Simulation summary

* Cu2MnSn (Fm-3m): DFT-r2SCAN formation energy 0.01 eV/atom